According to LDA, Sn2Sc2Te5 (P-3m1, no. 164) has a density of states within about 0.2 eV of the Fermi level of 0.105 states/eV per atom.

According to r2SCAN+SOC, Hf2V2N3 (Imm2, no. 44) has a density of states within about 0.2 eV of the Fermi level of 0.538 states/eV per atom.

According to OFR2, Pt5Mg (P4/mmm, no. 123) (in the Pt5Ag lattice) has a density of states within about 0.2 eV of the Fermi level of 1.213 states/eV per atom.

At the HISS level, KAg2 (Imma) (on the lattice of KIn2) shows a density of states within about 0.2 eV of the Fermi level of 0.332 states/eV per atom.

According to GGA-PBEsol, Pd8Te (I4/mmm) (-2% uniaxial strain along [001]) has a density of states within about 0.2 eV of the Fermi level of 1.007 states/eV per atom, an energy relative to the unstrained cell of 1.226 meV/atom and a uniaxial stress, positive in tension of -1.368 GPa.

At the vdW-DF2 level, LaYCu2Ga2 (P-3m1, no. 164) shows a density of states within about 0.2 eV of the Fermi level of 0.968 states/eV per atom.

According to N12, NbW2Si6 (C222, no. 21) has a density of states within about 0.2 eV of the Fermi level of 0.256 states/eV per atom.

According to r2SCAN+SOC, HfTi2AlB (P4/mmm) has a density of states within about 0.2 eV of the Fermi level of 0.538 states/eV per atom.

According to GGA-PBEsol, NbPt (Amm2, no. 38) has a density of states within about 0.2 eV of the Fermi level of 1.098 states/eV per atom.

According to LDA, LaCrSi2 (Cmcm, no. 63) (remark: not the ground state) has a density of states within about 0.2 eV of the Fermi level of 0.929 states/eV per atom, a spin polarisation near the Fermi level of 26.83 % and a largest spin moment on one atom of 1.347 μB.

At the r2SCAN+rVV10 level, Ti2Cu4Ni2B (I4/mmm, no. 139) shows a density of states within about 0.2 eV of the Fermi level of 1.044 states/eV per atom.

According to WC, Cu6MgAl (Fm-3m, no. 225) (in the Pt6MgAl lattice) has a density of states within about 0.2 eV of the Fermi level of 0.341 states/eV per atom.

At the GGA-PBEsol level, La2TaNb3Au4 (C222, no. 21) (in the La2TaNb3Ir4 lattice) shows a density of states within about 0.2 eV of the Fermi level of 1.381 states/eV per atom.

According to r²SCAN, BaTiMnSb2O (Pmmm, no. 47) has a density of states within about 0.2 eV of the Fermi level of 0.484 states/eV per atom, a spin polarisation near the Fermi level of -9.67 % and a largest spin moment on one atom of 3.776 μB.

According to r²SCAN, MgPtPdSi (Pmmm, no. 47) (in the MgPtPdGe lattice) has a density of states within about 0.2 eV of the Fermi level of 0.426 states/eV per atom, a mean Fermi velocity of 6.818 10⁵ m/s, a Drude plasma energy (mean over directions) of 6.781 eV and a resistivity times mean free path, ρλ (mean over directions) of 9.494 10⁻¹⁶ Ω m².

According to AM05, alpha-TiCr2 (uniaxially strained by -0.5% along [111]) has a density of states within about 0.2 eV of the Fermi level of 0.543 states/eV per atom.

According to LDA, Au5Al3 (P4/mmm, no. 123) has a density of states within about 0.2 eV of the Fermi level of 0.263 states/eV per atom.

At the LDA (VWN) level, PbNbO3 (Pm-3m, no. 221) shows a density of states within about 0.2 eV of the Fermi level of 0.399 states/eV per atom.

According to LDA, MgScCuPt (P4mm, no. 99) has a density of states within about 0.2 eV of the Fermi level of 0.508 states/eV per atom.

At the GGA-PBEsol level, HfTiSn (I4mm, no. 107) shows a density of states within about 0.2 eV of the Fermi level of 0.800 states/eV per atom, a mean Fermi velocity of 2.299 10⁵ m/s, an elastic constant C11 of 136.6 GPa, an elastic constant C12 of 140.3 GPa, an elastic constant C13 of 87.28 GPa and an elastic constant C33 of 193.1 GPa.

At the r²SCAN level, TiMn2Ga (Fm-3m) (+2.4% biaxial strain in the (001) plane) (remark: doubtful) shows a density of states within about 0.2 eV of the Fermi level of 0.722 states/eV per atom, a mean Fermi velocity of 4.053 10⁵ m/s, a spin polarisation near the Fermi level of -30.09 %, a largest spin moment on one atom of 3.351 μB, an energy relative to the unstrained cell of 6.489 meV/atom and a mean in-plane stress, positive in tension of 3.045 GPa.

At the HSE06 level, V2GaC (R-3m, no. 166) shows a density of states within about 0.2 eV of the Fermi level of 0.439 states/eV per atom and a mean Fermi velocity of 4.281 10⁵ m/s.

According to GGA-PBEsol, MgCuZnCdSe4 (I-4) has a density of states within about 0.2 eV of the Fermi level of 0.637 states/eV per atom.

According to HSE06, W3Rh5 (Amm2, no. 38) (under 6 GPa pressure) has a density of states within about 0.2 eV of the Fermi level of 0.569 states/eV per atom.

At the HSE06 level, Ca2InGaN2 (P4mm, no. 99) (under 3 GPa pressure) shows a density of states within about 0.2 eV of the Fermi level of 0.106 states/eV per atom.

According to r²SCAN, CuInTe2 (R3m) has a density of states within about 0.2 eV of the Fermi level of 0.094 states/eV per atom and an energy relative to the I-42d structure of 51.10 meV/atom.

According to OFR2, NiAs-type niobium monosulfide (P6_3/mmc, no. 194) has a density of states within about 0.2 eV of the Fermi level of 0.685 states/eV per atom and a mean Fermi velocity of 5.340 10⁵ m/s.

At the LDA (VWN) level, WRuIr2 (I4/mmm) shows a density of states within about 0.2 eV of the Fermi level of 0.700 states/eV per atom and a mean Fermi velocity of 4.621 10⁵ m/s.

According to rVV10, ZrPt2S2Te4 (P3m1) (+0.75% biaxial strain in the (0001) plane) has a density of states within about 0.2 eV of the Fermi level of 0.485 states/eV per atom, an energy relative to the unstrained cell of 1.033 meV/atom and a mean in-plane stress, positive in tension of 0.831 GPa.

According to WC, Cd3Sb2 (P-3m1, no. 164) (in the In3Sb2 lattice) has a density of states within about 0.2 eV of the Fermi level of 0.473 states/eV per atom.

According to r2SCAN+SOC, Ag2ZnGeTe4 (I-42m, no. 121) has a density of states within about 0.2 eV of the Fermi level of 0.062 states/eV per atom.

At the GGA-PBEsol level, InAl2P2Sb (P3m1, no. 156) shows a density of states within about 0.2 eV of the Fermi level of 0.158 states/eV per atom, a shear modulus (Hill average) of 25.74 GPa, a Young's modulus (Hill average) of 67.87 GPa, an elastic constant C11 of 95.26 GPa, an elastic constant C12 of 42.44 GPa and an elastic constant C13 of 40.61 GPa.